Calculated properties

## LaRhPdSi2 (space group I-4m2)
MS-B86bl results
remark: doubtful: it includes the strain energy of another functional's geometry
ΔE_f: -0.96 eV per atom

## Pd2Ge3 (space group Pnma)
rev-vdW-DF2 results
remark: doubtful: it includes the strain energy of another functional's geometry
ΔE_f: -0.34 eV per atom

## Hf3Rh2PdAl3 (space group P-62m)
BEEF-vdW results
remark: doubtful: it includes the strain energy of another functional's geometry
ΔE_f: -0.79 eV per atom

## Li3Zn5Ag6 (space group Amm2)
DFT (LDA) results
remark: doubtful: it includes the strain energy of another functional's geometry
ΔE_f: -0.13 eV per atom

## ScInS3 (space group P21/m), two-dimensional crystal, layer number N = 1
r2SCAN+rVV10 results
ΔE_f: -1.45 eV per atom

## ScIrCoGa (space group F-43m)
DFT (r2SCAN) results
ΔE_f: -0.63 eV per atom

## Hf4C2SbAs (space group P-6m2)
r2SCAN-L results
remark: doubtful: it includes the strain energy of another functional's geometry
ΔE_f: -0.94 eV per atom

## NaLiZnTe2 (space group P3m1)
DFT-PBEsol results
ΔE_f: -0.74 eV per atom